First-principles data

When a free-standing (110) nanofilm (thickness 0.94 nm) of Ta [Im-3m] (at 300 K, for charge transport in the [1-1-1] direction in a slab of 4 atomic planes) is calculated with r2SCAN meta-GGA (remark: not checked against measurements), the ballistic conductance per width (Fermi level shifted by -0.2 eV) is 18.3 G₀/nm, the ballistic conductance per width (Fermi level shifted by -0.1 eV) is 16.2 G₀/nm, the ballistic conductance per width (Fermi level shifted by +0.1 eV) is 15.6 G₀/nm and the ballistic conductance per width (Fermi level shifted by +0.2 eV) is 15.1 G₀/nm.
When a free-standing 1.86 nm thick (111) film of Cu [Fm-3m] (9 atomic layers, with 9 H atoms/nm² adsorbed in an ordered layer on the top face, 300 K, current along [1-21]) is calculated with RPBE on rescaled r²SCAN geometries (remark: not checked against measurements), the ballistic conductance per width (Fermi level shifted by -0.2 eV) is 22.0 G₀/nm, the ballistic conductance per width (Fermi level shifted by -0.1 eV) is 21.5 G₀/nm, the ballistic conductance per width (Fermi level shifted by +0.1 eV) is 20.0 G₀/nm and the ballistic conductance per width (Fermi level shifted by +0.2 eV) is 20.3 G₀/nm.
We ran r2SCAN meta-GGA on a free-standing (110) nanofilm (thickness 0.68 nm) of Ir [Fm-3m] (5 layers of atoms, upper face decorated with ordered chlorine adatoms (9.5 nm⁻²), J ∥ [1-10], T = 300 K) (remark: not checked against measurements; magnetic here, unlike the bulk, perhaps spuriously; functionals differ widely on its moments; the adsorbed atoms are so close that they probably repel and overlap) and found that its ballistic conductance per width (Fermi level shifted by -0.2 eV) is 13.3 G₀/nm, its ballistic conductance per width (Fermi level shifted by -0.1 eV) is 12.4 G₀/nm, its ballistic conductance per width (Fermi level shifted by +0.1 eV) is 13.3 G₀/nm and its ballistic conductance per width (Fermi level shifted by +0.2 eV) is 15.0 G₀/nm.
We ran RPBE on rescaled r²SCAN geometries on a free-standing (110) nanofilm (thickness 1.42 nm) of AlNi [Pm-3m] (at 300 K, for charge transport in the [001] direction in a slab of 7 atomic planes) (remark: not checked against measurements) and found that its ballistic conductance per width (Fermi level shifted by -0.2 eV) is 17.0 G₀/nm, its ballistic conductance per width (Fermi level shifted by -0.1 eV) is 16.9 G₀/nm, its ballistic conductance per width (Fermi level shifted by +0.1 eV) is 16.9 G₀/nm and its ballistic conductance per width (Fermi level shifted by +0.2 eV) is 16.9 G₀/nm.
When a free-standing (110) nanofilm (thickness 2.23 nm) of Mo [Im-3m] (at 300 K, for charge transport in the [001] direction in a slab of 10 atomic planes) is calculated with RPBE on rescaled r²SCAN geometries (remark: not checked against measurements), the ballistic conductance per width (Fermi level shifted by -0.2 eV) is 36.3 G₀/nm, the ballistic conductance per width (Fermi level shifted by -0.1 eV) is 36.3 G₀/nm, the ballistic conductance per width (Fermi level shifted by +0.1 eV) is 38.7 G₀/nm and the ballistic conductance per width (Fermi level shifted by +0.2 eV) is 41.3 G₀/nm.
We ran RPBE on rescaled r²SCAN geometries on a free-standing (0001) nanofilm (thickness 0.64 nm) of Ru [P63/mmc] (3 layers of atoms, upper face decorated with ordered oxygen adatoms (7.9 nm⁻²), J ∥ [1-100], T = 300 K) (remark: not checked against measurements) and found that its ballistic conductance per width is 11.0 G₀/nm, its ballistic conductance per cross-sectional area is 1.32 ×10¹⁵ S/m², its ratio to the bulk's ballistic conductance per area is 0.952, its ratio to the bulk's conductivity (at the same constant relaxation time) is 0.604 and its ratio to the clean film's ballistic conductance (along the same crystal direction) is 0.839.
We ran RPBE on rescaled r²SCAN geometries on a free-standing 0.68 nm thick (112) film of NbAs [I41md] (6 atomic layers, unlike faces with the top one Nb-terminated, 300 K, current along [1-10]) (remark: not checked against measurements; functionals differ widely on its moments; very sensitive to the Fermi level) and found that its ballistic conductance per width (Fermi level shifted by -0.2 eV) is 1.85 G₀/nm, its ballistic conductance per width (Fermi level shifted by -0.1 eV) is 1.50 G₀/nm, its ballistic conductance per width (Fermi level shifted by +0.1 eV) is 1.71 G₀/nm and its ballistic conductance per width (Fermi level shifted by +0.2 eV) is 2.56 G₀/nm.
When a free-standing (100) nanofilm (thickness 3.1 nm) of CoSi2 [Fm-3m] (23 atomic planes, both outermost planes Si, [011] transport at 300 K) is calculated with r2SCAN meta-GGA (remark: not checked against measurements), the ballistic conductance per width (Fermi level shifted by -0.2 eV) is 35.0 G₀/nm, the ballistic conductance per width (Fermi level shifted by -0.1 eV) is 33.0 G₀/nm, the ballistic conductance per width (Fermi level shifted by +0.1 eV) is 30.0 G₀/nm and the ballistic conductance per width (Fermi level shifted by +0.2 eV) is 28.4 G₀/nm.
When a free-standing (100) nanofilm (thickness 0.61 nm) of Al3Sc [Pm-3m] (3 atomic layers thick, Al-terminated top and bottom, top side covered with 6 ordered N adatoms per nm², current in the [010] direction at 300 K) is calculated with PBEsol on rescaled r²SCAN geometries (remark: not checked against measurements), the ballistic conductance per width (Fermi level shifted by -0.2 eV) is 4.60 G₀/nm, the ballistic conductance per width (Fermi level shifted by -0.1 eV) is 3.63 G₀/nm, the ballistic conductance per width (Fermi level shifted by +0.1 eV) is 2.83 G₀/nm and the ballistic conductance per width (Fermi level shifted by +0.2 eV) is 2.96 G₀/nm.
We ran r2SCAN meta-GGA on a free-standing (100) nanofilm (thickness 1.71 nm) of Rh [Fm-3m] (at 300 K, for charge transport in the [011] direction in a slab of 9 atomic planes) (remark: not checked against measurements) and found that its ballistic conductance per width (Fermi level shifted by -0.2 eV) is 40.1 G₀/nm, its ballistic conductance per width (Fermi level shifted by -0.1 eV) is 37.9 G₀/nm, its ballistic conductance per width (Fermi level shifted by +0.1 eV) is 40.6 G₀/nm and its ballistic conductance per width (Fermi level shifted by +0.2 eV) is 40.3 G₀/nm.
When a free-standing (10-10) nanofilm (thickness 0.84 nm) of MoP [P-6m2] (6 atomic layers thick, different top and bottom surfaces, ordered adsorption of Cl (9.7 atoms/nm²) on the P-terminated top only, conduction along [1-210] at 300 K) is calculated with PBEsol + non-self-consistent spin-orbit coupling on rescaled r²SCAN geometries (remark: not checked against measurements; the adsorbed atoms are so close that they probably repel and overlap), the ballistic conductance per width (Fermi level shifted by -0.2 eV) is 6.62 G₀/nm, the ballistic conductance per width (Fermi level shifted by -0.1 eV) is 6.75 G₀/nm, the ballistic conductance per width (Fermi level shifted by +0.1 eV) is 7.91 G₀/nm and the ballistic conductance per width (Fermi level shifted by +0.2 eV) is 7.07 G₀/nm.
We ran PBEsol on rescaled r²SCAN geometries on a free-standing (111) nanofilm (thickness 1.77 nm) of RuSi [Pm-3m] (21 atomic planes, both outermost planes Si, [10-1] transport at 300 K) (remark: not checked against measurements) and found that its ballistic conductance per width (Fermi level shifted by -0.2 eV) is 11.6 G₀/nm, its ballistic conductance per width (Fermi level shifted by -0.1 eV) is 10.8 G₀/nm, its ballistic conductance per width (Fermi level shifted by +0.1 eV) is 9.95 G₀/nm and its ballistic conductance per width (Fermi level shifted by +0.2 eV) is 8.52 G₀/nm.
When a free-standing (110) nanofilm (thickness 0.99 nm) of Al2Cu [I4/mcm] (9 atomic planes, both surfaces truncated at the Al plane 1.35 Å above the next Al plane, ordered array of 4.9 N adatoms per nm² on the upper surface, current in the [001] direction at 300 K) is calculated with r2SCAN meta-GGA (remark: not checked against measurements), the ballistic conductance per width (Fermi level shifted by -0.2 eV) is 5.83 G₀/nm, the ballistic conductance per width (Fermi level shifted by -0.1 eV) is 6.66 G₀/nm, the ballistic conductance per width (Fermi level shifted by +0.1 eV) is 6.94 G₀/nm and the ballistic conductance per width (Fermi level shifted by +0.2 eV) is 7.32 G₀/nm.
We ran PBEsol on rescaled r²SCAN geometries on a free-standing (110) nanofilm (thickness 0.68 nm) of MoSi2 [I4/mmm] (3 layers of atoms, upper face decorated with ordered fluorine adatoms (5.6 nm⁻²), J ∥ [1-1-1], T = 300 K) (remark: not checked against measurements) and found that its ballistic conductance per width is 4.84 G₀/nm, its ballistic conductance per cross-sectional area is 0.553 ×10¹⁵ S/m², its ratio to the bulk's ballistic conductance per area is 3.55, its ratio to the bulk's conductivity (at the same constant relaxation time) is 2.08 and its ratio to the clean film's ballistic conductance (along the same crystal direction) is 0.901.
When a free-standing (100) nanofilm (thickness 0.46 nm) of NZr [Fm-3m] (at 300 K, for charge transport in the [001] direction in a slab of 2 atomic planes) is calculated with RPBE on rescaled r²SCAN geometries (remark: not checked against measurements), the ballistic conductance per width is 7.31 G₀/nm, the ballistic conductance per cross-sectional area is 1.23 ×10¹⁵ S/m², the ratio to the bulk's ballistic conductance per area is 1.19 and the ratio to the bulk's conductivity (at the same constant relaxation time) is 0.940.
We ran r2SCAN meta-GGA on a free-standing 0.44 nm thick (110) film of Ag [Fm-3m] (3 atomic layers, 300 K, current along [1-10]) (remark: not checked against measurements) and found that its ballistic conductance per width is 5.55 G₀/nm, its ballistic conductance per cross-sectional area is 0.988 ×10¹⁵ S/m², its ratio to the bulk's ballistic conductance per area is 1.09 and its ratio to the bulk's conductivity (at the same constant relaxation time) is 1.04.